Calculated properties

When As on N's site in wurtzite InN [P63mc] (neutral) is calculated with HSE06, the nearest-neighbor As–In distance (3 In atoms) is 2.46 Å, the As–In bond-stretching stiffness for each of the 3 In atoms closest to As is 10.0 eV/Å², the distance between As and its 4th closest In neighbour is 2.49 Å and the bond-stretching force constant k between As and its 4th closest In atom is 8.8 eV/Å².